First-principles data

## BePbSb2 [I-42d], +1% biaxial strain in the (100) plane
PET-OMAD-S (machine-learned potential) results
lowest optical phonon at the zone centre (negative if imaginary): 43.84 cm⁻¹

## HfNbTiN$_{3}$ [P312, no. 149]
DFT-PBEsol results
lowest optical phonon at the zone centre (negative if imaginary): 132.8 cm⁻¹

## Ni$_{3}$SnN [Pm$\bar{3}$m, no. 221], +1.5% biaxial strain in the (111) plane
optB88-vdW results
lowest optical phonon at the zone centre (negative if imaginary): -27.77 cm⁻¹

## In$_{3}$Ga$_{3}$Sb$_{4}$As$_{2}$ [P3m1, no. 156]
PET-MAD-S 1.6+D3(BJ) (machine-learned potential) results
lowest optical phonon at the zone centre (negative if imaginary): 25.32 cm⁻¹
mean lattice thermal conductivity at 300 K: 9.222 W/(m K)
lattice thermal conductivity across the c axis at 300 K: 10.26 W/(m K)
lattice thermal conductivity along the c axis at 300 K: 7.151 W/(m K)
mean lattice thermal conductivity at 300 K with a single isotope of each element: 9.303 W/(m K)

## Pt2CuGa2 [P-3m1]
hybrid DFT (HSE06) results
lowest optical phonon at the zone centre (negative if imaginary): 82.25 cm⁻¹

## NiAl$_{4}$Pb [P4/mmm, no. 123]
PET-OMat-S (machine-learned potential) results
lowest optical phonon at the zone centre (negative if imaginary): 63.97 cm⁻¹

## TiSb$_{2}$Rh$_{9}$ [P$\bar{3}$m1, no. 164], on the lattice of TiV2Rh9
PET-OMAD-S (machine-learned potential) results
lowest optical phonon at the zone centre (negative if imaginary): 96.52 cm⁻¹

## TlBiCl6 [P312], on the lattice of InBiCl6
r2SCAN+D3(BJ) results
lowest optical phonon at the zone centre (negative if imaginary): 30.91 cm⁻¹

## ZnBiI [Cmcm], +1.6% uniaxial strain along [001], other dimensions held
DFT (LDA) results
lowest optical phonon at the zone centre (negative if imaginary): 13.12 cm⁻¹

## RbCa$_{2}$TaO$_{5}$ [Immm, no. 71]
DFT-PBEsol results
lowest optical phonon at the zone centre (negative if imaginary): 91.98 cm⁻¹
mean electronic relative permittivity: 4.087
long-wavelength refractive index (mean over directions): 2.022

## Ga$_{2}$AlPSb$_{2}$ [I$\bar{4}$m2, no. 119], on the lattice of Ga2AlAsSb2
DFT-PBEsol results
lowest optical phonon at the zone centre (negative if imaginary): 44.25 cm⁻¹

## BC8 silicon, at 8 GPa
modified Tersoff (force field) results
lowest optical phonon at the zone centre (negative if imaginary): -116.7 cm⁻¹

## NbSiC$_{2}$ [P6$_{3}$mc, no. 186]
SevenNet-l3i5 (machine-learned potential) results
lowest optical phonon at the zone centre (negative if imaginary): 64.48 cm⁻¹

## CrAl$_{2}$ [P6/mmm, no. 191]
hybrid DFT (HSE06) results
lowest optical phonon at the zone centre (negative if imaginary): -139.3 cm⁻¹

## Ba2LaTaO6 [R-3]
MACE-MPA-0 (machine-learned potential) results
lowest optical phonon at the zone centre (negative if imaginary): 26.86 cm⁻¹

## LiMgP [P6$_{3}$mc, no. 186]
PET-OMat-S (machine-learned potential) results
lowest optical phonon at the zone centre (negative if imaginary): 119.5 cm⁻¹
mean lattice thermal conductivity at 300 K: 6.007 W/(m K)
lattice thermal conductivity across the c axis at 300 K: 6.124 W/(m K)
lattice thermal conductivity along the c axis at 300 K: 5.774 W/(m K)
mean lattice thermal conductivity at 300 K with a single isotope of each element: 6.073 W/(m K)

## PbSnSeS [Pmm2, no. 25], +1% biaxial strain in the (100) plane
DFT (r2SCAN) results
lowest optical phonon at the zone centre (negative if imaginary): -124.0 cm⁻¹

## L21 TiCu$_{2}$Al, -3% uniaxial strain along [110]
DFT (r2SCAN) results
lowest optical phonon at the zone centre (negative if imaginary): 141.0 cm⁻¹

## Ba$_{2}$SrPbPt$_{2}$O$_{6}$ [Cm, no. 8], +1.6% biaxial strain in the (010) plane
hybrid DFT (HSE06) results
lowest optical phonon at the zone centre (negative if imaginary): 25.12 cm⁻¹

## Zr$_{2}$PdSb$_{3}$ [P$\bar{4}$m2, no. 115]
DFT (r2SCAN) results
lowest optical phonon at the zone centre (negative if imaginary): 60.68 cm⁻¹

## CaFe$_{2}$Si$_{2}$N [I4/mmm, no. 139]
DFT (r2SCAN) results
lowest optical phonon at the zone centre (negative if imaginary): 142.3 cm⁻¹

## Ga$_{2}$AlNSb$_{2}$ [Imm2, no. 44]
hybrid DFT (HSE06) results
lowest optical phonon at the zone centre (negative if imaginary): 47.92 cm⁻¹

## CoAg$_{5}$ [P4/mmm, no. 123]
hybrid DFT (HSE06) results
lowest optical phonon at the zone centre (negative if imaginary): 28.31 cm⁻¹

## VNICl$_{3}$ [P$\bar{1}$, no. 2]
rVV10 results
lowest optical phonon at the zone centre (negative if imaginary): 46.00 cm⁻¹

## WGe [P213], -4.5% uniaxial strain along [111], other dimensions held
DFT-PBEsol results
lowest optical phonon at the zone centre (negative if imaginary): 96.77 cm⁻¹

## C [Fd-3m], +3% shear strain between [110] and [001]
DFT (r2SCAN) results
lowest optical phonon at the zone centre (negative if imaginary): 1282 cm⁻¹
mean lattice thermal conductivity at 300 K: 2295 W/(m K)
mean lattice thermal conductivity at 300 K with a single isotope of each element: 3281 W/(m K)
lab value: unstrained C (diamond, Fd-3m): thermal conductivity = 19.5 W/(cm K), or 1950 W/(m K) (300 K)

## Ga$_{4}$InAs$_{5}$ [I$\bar{4}$m2, no. 119]
GFN1-xTB (tight binding) results
lowest optical phonon at the zone centre (negative if imaginary): 28.97 cm⁻¹

## Mg$_{3}$Y$_{2}$La [P4/mmm, no. 123]
DFT-PBEsol results
lowest optical phonon at the zone centre (negative if imaginary): 73.71 cm⁻¹

## CsPSSe$_{2}$ [Immm, no. 71], +1.6% uniaxial strain along [100], other dimensions held
DFT (r2SCAN) results
lowest optical phonon at the zone centre (negative if imaginary): 28.29 cm⁻¹

## In$_{2}$GaAsP$_{2}$ [I$\bar{4}$m2, no. 119]
DFT-PBEsol results
lowest optical phonon at the zone centre (negative if imaginary): 52.61 cm⁻¹

## V$_{2}$SiMoC$_{4}$ [P3m1, no. 156], -0.5% biaxial strain in the (0001) plane
DFT-PBEsol results
lowest optical phonon at the zone centre (negative if imaginary): 77.57 cm⁻¹

## Rb$_{4}$MgP$_{2}$ [R$\bar{3}$m, no. 166]
DFT-PBEsol results
lowest optical phonon at the zone centre (negative if imaginary): 37.97 cm⁻¹
mean lattice thermal conductivity at 300 K: 0.760 W/(m K)
lattice thermal conductivity across the c axis at 300 K: 0.819 W/(m K)
lattice thermal conductivity along the c axis at 300 K: 0.642 W/(m K)
mean lattice thermal conductivity at 300 K with a single isotope of each element: 0.761 W/(m K)